{"compound": "Zr2GaB", "space_group": "R-3m", "method": "HISS", "theoretical VBM–CBM gap [eV]": 0.00}
{"compound": "ZrSnS4", "space_group": "Pmn21", "system": "In substituting for Sn, 1 in 4", "method": "rev-vdW-DF2", "substitution energy [eV]": 0.55}
{"compound": "Cd4SSe3", "space_group": "Pmm2", "system": "neutral F interstitial, 32-atom cell", "method": "r2SCAN meta-GGA", "theoretical largest energy gap near the Fermi level [eV]": 1.246, "theoretical energy separation between the highest filled and lowest empty states [eV]": 0.000}
{"compound": "RhPtGe2", "space_group": "Pmn21", "method": "r2SCAN+rVV10", "near-Fermi-level density of states (DOS, window half-width ≈ 0.4 eV) [states/eV per atom]": 0.212}
{"compound": "Sr-Ca-Zn compound Sr5CaZn4", "space_group": "No. 123", "system": "(110) facet, t_film = 10.9 Å", "method": "r2SCAN meta-GGA", "vacuum work function [eV]": 2.72}
{"compound": "palladium silicide", "space_group": "No. 189", "method": "TPSS", "near-Fermi-level density of states (DOS, window half-width ≈ 0.4 eV) [states/eV per atom]": 0.228}
{"compound": "HfS4Sb", "space_group": "No. 12", "method": "r2SCAN+D3(BJ)", "heat of formation [eV/atom]": -1.06}
{"compound": "BaCaAs2 (barium calcium arsenide)", "space_group": "No. 187", "method": "DFT (PBEsol)", "average volume per atom [Å³ per atom]": 30.4}
{"compound": "CN4VW4", "space_group": "No. 156", "system": "N-site As (site 4 of 4), site fraction 1/16", "method": "HSE06 hybrid DFT", "near-Fermi-level density of states (DOS, window half-width ≈ 0.4 eV) [states/eV per atom]": 0.255}
{"compound": "NbMoSe2Te2", "space_group": "P-6m2", "system": "Bi substituting for Te, 1 in 8", "method": "rev-vdW-DF2", "remark": "doubtful: the cell may not be fully relaxed", "near-Fermi-level density of states (DOS, window half-width ≈ 0.4 eV) [states/eV per atom]": 0.621}
{"compound": "Nb-Ru compound NbRu5", "space_group": "No. 65", "system": "(100) facet, t_film = 5.7 Å", "method": "optB86b-vdW", "near-Fermi-level density of states (DOS, window half-width ≈ 0.2 eV) [states/eV per atom]": 1.624}
{"compound": "Cs4Tl2Rh2BrCl11", "space_group": "P4mm", "system": "far pair", "method": "r2SCAN meta-GGA", "energy change ΔE on forming the pair from isolated defects [eV]": 0.039}
{"compound": "inverse Heusler CoFe2Ge", "system": "Ge-site Cd, site fraction 1/8", "method": "DFT-LDA", "near-Fermi-level density of states (DOS, window half-width ≈ 0.4 eV) [states/eV per atom]": 0.832, "DOS spin polarization near E_F [%]": -13.94, "net μ_spin per cell [μ_B]": 37.68, "max. atomic spin moment m_s [μ_B]": 2.565}
{"compound": "SSe3Zn4", "space_group": "No. 215", "system": "S-site Sb, site fraction 1/4", "method": "vdW-DF", "remark": "doubtful: it includes the strain energy of another functional's geometry", "substitution energy [eV]": 3.06}
{"compound": "Cd3Hg3Zn2Se8 (cadmium mercury zinc selenide)", "space_group": "No. 35", "system": "neutral Se vacancy (next to 3 Hg and 1 Zn), supercell of 32 atoms", "method": "GW (G0W0@r2SCAN)", "theoretical largest energy gap near the Fermi level [eV]": 1.186, "theoretical energy separation between the highest filled and lowest empty states [eV]": 1.186}
{"compound": "Pb2S3Sn2Te", "space_group": "No. 123", "method": "SevenNet-0 (machine-learned potential)", "shear modulus (VRH average) [GPa]": 19.07, "isotropic Young's modulus in the Voigt–Reuss–Hill (VRH) scheme [GPa]": 50.34, "elastic stiffness constant C11 [GPa]": 101.0, "elastic stiffness constant C12 [GPa]": 17.43, "elastic stiffness constant C13 [GPa]": 20.45, "elastic stiffness constant C33 [GPa]": 101.2}
{"compound": "CaAl2Si2 (calcium aluminum silicide)", "space_group": "No. 194", "method": "HISS", "near-Fermi-level density of states (DOS, window half-width ≈ 0.4 eV) [states/eV per atom]": 0.075}
{"compound": "Ga5InN5Sb", "space_group": "No. 156", "system": "neutral N vacancy (site 1 of 5), supercell of 36 atoms", "method": "DFT-LDA", "near-Fermi-level density of states (DOS, window half-width ≈ 0.4 eV) [states/eV per atom]": 0.099}
{"compound": "C4MoSi2Ti", "space_group": "No. 156", "system": "neutral Si vacancy (site 2 of 2), supercell of 32 atoms", "method": "DFT-LDA", "near-Fermi-level density of states (DOS, window half-width ≈ 0.4 eV) [states/eV per atom]": 0.264}
{"compound": "Pd-Au-Ag compound Pd2Au2Ag3", "space_group": "No. 12", "method": "PET-OMAD-S (machine-learned potential)", "remark": "without LO-TO splitting", "highest-frequency Γ mode without LO–TO splitting [cm^-1]": 179}
{"compound": "Zn-Al compound ZnAl", "space_group": "No. 129", "method": "HSE06 hybrid DFT", "remark": "doubtful: it includes the strain energy of another functional's geometry", "heat of formation [eV/atom]": 0.03}
{"compound": "At2Br", "system": "sheet", "method": "optB88-vdW", "theoretical largest energy gap near the Fermi level [eV]": 0.804, "theoretical energy separation between the highest filled and lowest empty states [eV]": 0.804}
{"compound": "AgCd2AlS4 (silver cadmium aluminum sulfide)", "space_group": "No. 121", "system": "(100) facet, t_film = 8.6 Å", "method": "r2SCAN meta-GGA", "γ_surf [J m-2]": 0.71}
{"compound": "LaAl2Si2 (lanthanum aluminum silicide)", "space_group": "No. 164", "system": "neutral La vacancy, relative to the pure elements, supercell of 45 atoms", "method": "PET-OMat-S (machine-learned potential)", "ΔE_f [eV]": 3.49}